* V4IrGaC2 [P-6m2]: r²SCAN formation enthalpy -0.61 eV atom⁻¹
* orthorhombic ReCa2C2 [Pnma]: r²SCAN formation enthalpy -0.14 eV atom⁻¹
* monoclinic manganese metavanadate [C2]: r²SCAN+U formation enthalpy -2.28 eV atom⁻¹; vs experiment: MnV2O6 (C2/m): formation enthalpy -477.9 kcal/mol, or -2.303 eV/atom (powder, 298.15 K, from the elements, solution calorimetry)
* Sr2Rh3 [Cmce]: GGA-PBEsol formation enthalpy -0.16 eV atom⁻¹
* hexagonal FeMn3 [P63/mmc], spin-restricted: GGA-PBE formation enthalpy 0.05 eV atom⁻¹
* monoclinic Pb3Pd5 [C2/c]: r²SCAN formation enthalpy -0.29 eV atom⁻¹
* monoclinic Pb2SrBa2O7 [Cc]: r²SCAN formation enthalpy -2.09 eV atom⁻¹
* monoclinic ThMnI6 [C2]: r²SCAN+U+rVV10 formation enthalpy -1.17 eV atom⁻¹
* Re2MnNiSi2 [Ama2]: r²SCAN formation enthalpy -0.21 eV atom⁻¹
* cubic Cr4CoCuS8 [F-43m]: r²SCAN formation enthalpy -0.91 eV atom⁻¹
* CrVO4 [I41md]: GGA-PBE formation enthalpy -2.14 eV atom⁻¹
* trigonal Ir2V4CN [P-3m1]: r²SCAN formation enthalpy -0.78 eV atom⁻¹
* tetragonal rubidium perchlorate [I41/amd]: r²SCAN formation enthalpy -0.71 eV atom⁻¹; vs experiment: RbClO4 (Pnma): formation enthalpy -103.87 kcal/mol, or -0.75071 eV/atom (298 K)
* tetragonal Be2CuLi3Se4 [I-42m]: r²SCANh formation enthalpy -0.93 eV atom⁻¹
* trigonal Ba3Ni2O12P2 [P-3m1]: r²SCAN+U formation enthalpy -2.43 eV atom⁻¹
* Ti3Rh [Pm-3n]: GGA-PBE formation enthalpy -0.42 eV atom⁻¹